## the aqueous equilibrium [Ru(NH2OH)(H2O)5]³⁺ ⇌ [Ru(NH2OH)(OH)(H2O)4]²⁺ + H⁺, ligand, in any protonation state: hydroxylamine
r²SCAN-D4/SMD//B3LYP-D4 with no outer waters and a literature proton hydration energy results
remark: the same calculation in ωB97M-V/SMD missed its lab check; the method's mean absolute error on like measurements is 4.0 log units
acid dissociation constant (pKa) at 25 °C: -6.4

## the aqueous equilibrium [Ru(NH3)3(H2O)3]²⁺ ⇌ [Ru(NH3)3(OH)(H2O)2]⁺ + H⁺
ωB97M-V/SMD//B3LYP-D4 with 12 explicit outer waters plus a DLPNO-CCSD(T) correction found without them results
remark: the same calculation in ωB97M-V/SMD missed its lab check; the method's mean absolute error on like measurements is 1.9 log units
acid dissociation constant (pKa) at 25 °C: 9.6

## aqueous equilibrium [Fe(C2H7O7P2)(H2O)4]²⁺ + H2O ⇌ [Fe(C2H7O7P2)(OH)(H2O)4]⁺ + H⁺, ligand, in any protonation state: 1-hydroxyethane-1,1-diphosphonate
PBE0-D3(BJ)/SMD//B3LYP-D4 with no outer waters and a literature proton hydration energy results
remark: the same calculation in ωB97M-V/SMD missed its lab check; the method's mean absolute error on like measurements is 4.1 log units
acid dissociation constant (pKa) at 25 °C: -2.8

## acid dissociation [Cu(C2H3O2)(H2O)] ⇌ [Cu(C2H3O2)(OH)]⁻ + H⁺ in water, ligand, in any protonation state: acetate
ωB97M-V/SMD//B3LYP-D4 with no outer waters and a literature proton hydration energy results
remark: this method missed its lab check; the method's mean absolute error on like measurements is 4.1 log units
acid dissociation constant (pKa) at 25 °C: 7.8
standard Gibbs free energy change for the reaction at 25 °C: 44.4 kJ mol⁻¹

## the aqueous equilibrium [Ni(H3SiO4)(H2O)5]⁺ ⇌ [Ni(H3SiO4)(OH)(H2O)4] + H⁺, ligand, in any protonation state: silicate
ωB97M-V/C-PCM//B3LYP-D4 with no outer waters and a literature proton hydration energy results
remark: the same calculation in ωB97M-V/SMD missed its lab check
acid dissociation constant (pKa) at 25 °C: 9.4

## aqueous-phase deprotonation reaction [Fe(CH3N5)(OH)(H2O)4]²⁺ → [Fe(CH3N5)(OH)2(H2O)3]⁺ + H⁺, ligand, in any protonation state: 5-aminotetrazolate
ωB97M-V/SMD//B3LYP-D4 with no outer waters and a literature proton hydration energy results
remark: this method missed its lab check; the method's mean absolute error on like measurements is 4.1 log units
acid dissociation constant (pKa) at 25 °C: -0.6
standard Gibbs free energy change for the reaction at 25 °C: -3.6 kJ mol⁻¹

## aqueous-phase deprotonation reaction [Al(C3H3O4)(H2O)4]²⁺ → [Al(C3H2O4)(H2O)4]⁺ + H⁺, ligand, in any protonation state: malonate
LC-ωPBE-D3(BJ)/SMD//B3LYP-D4 with no outer waters and a literature proton hydration energy results
remark: the same calculation in ωB97M-V/SMD missed its lab check; the method's mean absolute error on like measurements is 4.1 log units
acid dissociation constant (pKa) at 25 °C: -4.2

## the aqueous equilibrium [VO(OH)2(H2O)2] ⇌ [VO(OH)3(H2O)]⁻ + H⁺
r²SCAN-D4/SMD//B3LYP-D4 with no outer waters and a literature proton hydration energy results
remark: the same calculation in ωB97M-V/SMD missed its lab check; the method's mean absolute error on like measurements is 4.0 log units
acid dissociation constant (pKa) at 25 °C: 6.3

## aqueous equilibrium C2H5O7P2³⁻ ⇌ C2H4O7P2⁴⁻ + H⁺, ligand, in any protonation state: 1-hydroxyethane-1,1-diphosphonate
ωB97M-V/SMD//B3LYP-D4 with no outer waters and a literature proton hydration energy results
remark: this method missed its lab check; the method's mean absolute error on like measurements is 3.0 log units
acid dissociation constant (pKa) at 25 °C: 18.7
standard Gibbs free energy change for the reaction at 25 °C: 106.8 kJ mol⁻¹

## aqueous-phase deprotonation reaction [WO(OH)(H2O)4]²⁺ → [WO(OH)2(H2O)3]⁺ + H⁺
r²SCAN-D4/SMD//B3LYP-D4 with 12 explicit outer waters results
remark: the same calculation in ωB97M-V/SMD missed its lab check; the method's mean absolute error on like measurements is 2.6 log units
acid dissociation constant (pKa) at 25 °C: -0.9

## acid dissociation [Sn(OH)4(H2O)2] ⇌ [Sn(OH)5(H2O)]⁻ + H⁺ in water
r²SCAN-D4/SMD//B3LYP-D4 with 12 explicit outer waters results
remark: the same calculation in ωB97M-V/SMD missed its lab check; the method's mean absolute error on like measurements is 2.6 log units
acid dissociation constant (pKa) at 25 °C: 4.9

## acid dissociation [MoO2Cl2(H2O)2] ⇌ [MoO2Cl2(OH)(H2O)]⁻ + H⁺ in water
ωB97M-V/SMD//B3LYP-D4 with no outer waters and a literature proton hydration energy results
remark: this method missed its lab check; the method's mean absolute error on like measurements is 4.1 log units
acid dissociation constant (pKa) at 25 °C: -1.6
standard Gibbs free energy change for the reaction at 25 °C: -8.9 kJ mol⁻¹

## H⁺ release from aqueous [Cu(HSO4)(H2O)5]⁺ to form dissolved [Cu(SO4)(H2O)5], ligand, in any protonation state: sulfate
ωB97M-V/SMD//B3LYP-D4 with 12 explicit outer waters results
remark: this method missed its lab check; the method's mean absolute error on like measurements is 1.6 log units
acid dissociation constant (pKa) at 25 °C: -2.5
standard Gibbs free energy change for the reaction at 25 °C: -14.5 kJ mol⁻¹

## the aqueous equilibrium [InF(H2O)5]²⁺ ⇌ [InF(OH)(H2O)4]⁺ + H⁺
LC-ωPBE-D3(BJ)/SMD//B3LYP-D4 with no outer waters and a literature proton hydration energy results
remark: the same calculation in ωB97M-V/SMD missed its lab check; the method's mean absolute error on like measurements is 4.1 log units
acid dissociation constant (pKa) at 25 °C: 3.4

## acid dissociation [Si(C6H6O7)(OH)2(H2O)] ⇌ [Si(C6H6O7)(OH)3]⁻ + H⁺ in water, ligand, in any protonation state: citrate
ωB97M-V/C-PCM//B3LYP-D4 with no outer waters and a literature proton hydration energy results
remark: the same calculation in ωB97M-V/SMD missed its lab check
acid dissociation constant (pKa) at 25 °C: -2.3

## formation of neutral [Hg(OH)2(H2O)] plus H2O and H⁺ from the [Hg(OH)(H2O)3]⁺ cation in water
ωB97M-V/SMD//B3LYP-D4 with 12 explicit outer waters results
remark: this method missed its lab check; the method's mean absolute error on like measurements is 1.6 log units
acid dissociation constant (pKa) at 25 °C: 4.5
standard Gibbs free energy change for the reaction at 25 °C: 25.5 kJ mol⁻¹

## the aqueous equilibrium C2H6O7P2²⁻ ⇌ C2H5O7P2³⁻ + H⁺, ligand, in any protonation state: 1-hydroxyethane-1,1-diphosphonate
ωB97M-V/SMD//B3LYP-D4 with no outer waters and a literature proton hydration energy results
remark: this method missed its lab check; the method's mean absolute error on like measurements is 3.0 log units
acid dissociation constant (pKa) at 25 °C: 8.8
standard Gibbs free energy change for the reaction at 25 °C: 50.5 kJ mol⁻¹

## acid dissociation [ZnCl2(H2O)2] ⇌ [ZnCl2(OH)(H2O)]⁻ + H⁺ in water
PBE0-D3(BJ)/SMD//B3LYP-D4 with no outer waters and a literature proton hydration energy results
remark: the same calculation in ωB97M-V/SMD missed its lab check; the method's mean absolute error on like measurements is 4.1 log units
acid dissociation constant (pKa) at 25 °C: 9.9

## the aqueous equilibrium [Cr(HO2)2(H2O)4]⁺ ⇌ [Cr(HO2)2(OH)(H2O)3] + H⁺, ligand, in any protonation state: peroxide
ωB97M-V/SMD//B3LYP-D4 with no outer waters and a literature proton hydration energy results
remark: this method missed its lab check; the method's mean absolute error on like measurements is 4.1 log units
acid dissociation constant (pKa) at 25 °C: 3.2
standard Gibbs free energy change for the reaction at 25 °C: 18.5 kJ mol⁻¹

## aqueous-phase deprotonation reaction [Al(C2HO4)(H2O)4]²⁺ → [Al(C2O4)(H2O)4]⁺ + H⁺, ligand, in any protonation state: oxalate
ωB97M-V/C-PCM//B3LYP-D4 with no outer waters and a literature proton hydration energy results
remark: the same calculation in ωB97M-V/SMD missed its lab check
acid dissociation constant (pKa) at 25 °C: -11.3

## the aqueous equilibrium C3H8NO2⁺ ⇌ C3H7NO2 + H⁺, ligand, in any protonation state: β-alaninate
ωB97M-V/SMD//B3LYP-D4 with 12 explicit outer waters results
remark: the method's mean absolute error on like measurements is 1.1 log units
acid dissociation constant (pKa) at 25 °C: 2.1
standard Gibbs free energy change for the reaction at 25 °C: 12.1 kJ mol⁻¹

## H⁺ dissociation from aqueous [Ta(O2)(OH)4(H2O)]⁻ to form [Ta(O2)(OH)5]²⁻, ligand, in any protonation state: peroxide
PBE0-D3(BJ)/SMD//B3LYP-D4 with 12 explicit outer waters results
remark: the same calculation in ωB97M-V/SMD missed its lab check; the method's mean absolute error on like measurements is 2.2 log units
acid dissociation constant (pKa) at 25 °C: 5.1

## H⁺ release from aqueous [Ru(HO2)2(H2O)4]⁺ to form dissolved [Ru(HO2)2(OH)(H2O)3], ligand, in any protonation state: peroxide
ωB97M-V/C-PCM//B3LYP-D4 with no outer waters and a literature proton hydration energy results
remark: the same calculation in ωB97M-V/SMD missed its lab check
acid dissociation constant (pKa) at 25 °C: 6.1

## acid dissociation [Ce(SO4)2(H2O)5] ⇌ [Ce(SO4)2(OH)(H2O)3]⁻ + H2O + H⁺ in aqueous solution, ligand, in any protonation state: sulfate
r²SCAN-D4/SMD//B3LYP-D4 with no outer waters and a literature proton hydration energy results
remark: the same calculation in ωB97M-V/SMD missed its lab check; the method's mean absolute error on like measurements is 4.0 log units
acid dissociation constant (pKa) at 25 °C: 0.0

## acid dissociation [Zr(C2O4)(OH)2(H2O)3] ⇌ [Zr(C2O4)(OH)3(H2O)]⁻ + H2O + H⁺ in aqueous solution, ligand, in any protonation state: oxalate
r²SCAN-D4/SMD//B3LYP-D4 with no outer waters and a literature proton hydration energy results
remark: the same calculation in ωB97M-V/SMD missed its lab check; the method's mean absolute error on like measurements is 4.0 log units
acid dissociation constant (pKa) at 25 °C: 2.8

## acid dissociation [Ta(O2)(OH)3(H2O)2] ⇌ [Ta(O2)(OH)4(H2O)]⁻ + H⁺ in water, ligand, in any protonation state: peroxide
ωB97M-V/SMD//B3LYP-D4 with 12 explicit outer waters results
remark: this method missed its lab check; the method's mean absolute error on like measurements is 1.6 log units
acid dissociation constant (pKa) at 25 °C: 4.0
standard Gibbs free energy change for the reaction at 25 °C: 22.8 kJ mol⁻¹

## H2O uptake by the [SiF3(OH)2]⁻ anion in aqueous solution yielding the [SiF3(OH)3]²⁻ dianion and H⁺
PBE0-D3(BJ)/SMD//B3LYP-D4 with no outer waters and a literature proton hydration energy results
remark: the same calculation in ωB97M-V/SMD missed its lab check; the method's mean absolute error on like measurements is 4.1 log units
acid dissociation constant (pKa) at 25 °C: 23.6

## [Zn(C2H7NO)(H2O)4]²⁺ = [Zn(C2H7NO)(OH)(H2O)]⁺ + 2 H2O + H⁺ (aqueous), ligand, in any protonation state: ethanolamine
ωB97M-V/C-PCM//B3LYP-D4 with no outer waters and a literature proton hydration energy results
remark: the same calculation in ωB97M-V/SMD missed its lab check
acid dissociation constant (pKa) at 25 °C: 7.9

## aqueous-phase deprotonation reaction [GaCl(H2O)5]²⁺ → [GaCl(OH)(H2O)4]⁺ + H⁺
DLPNO-CCSD(T)/CBS//B3LYP-D4 plus ωB97M-V/SMD solvation with no outer waters and a literature proton hydration energy results
remark: the same calculation in ωB97M-V/SMD missed its lab check; the method's mean absolute error on like measurements is 4.4 log units
acid dissociation constant (pKa) at 25 °C: -1.1

## H⁺ release from aqueous [Sr(H2PO4)(H2O)7]⁺ to form dissolved [Sr(HPO4)(H2O)7], ligand, in any protonation state: phosphate
ωB97M-V/SMD//B3LYP-D4 with no outer waters and a literature proton hydration energy results
remark: this method missed its lab check; the method's mean absolute error on like measurements is 4.1 log units
acid dissociation constant (pKa) at 25 °C: 6.1
standard Gibbs free energy change for the reaction at 25 °C: 34.6 kJ mol⁻¹

## H⁺ dissociation from aqueous [Si(C4H4O6)(OH)3]⁻ to form [Si(C4H3O6)(OH)3]²⁻, ligand, in any protonation state: L-tartrate
ωB97M-V/SMD//B3LYP-D4 with 12 explicit outer waters results
remark: this method missed its lab check; the method's mean absolute error on like measurements is 1.6 log units
acid dissociation constant (pKa) at 25 °C: -0.2
standard Gibbs free energy change for the reaction at 25 °C: -0.9 kJ mol⁻¹

## the aqueous equilibrium [Ru(OH)4(H2O)2] ⇌ [Ru(OH)5(H2O)]⁻ + H⁺
PBE0-D3(BJ)/SMD//B3LYP-D4 with no outer waters and a literature proton hydration energy results
remark: the same calculation in ωB97M-V/SMD missed its lab check; the method's mean absolute error on like measurements is 4.1 log units
acid dissociation constant (pKa) at 25 °C: 9.2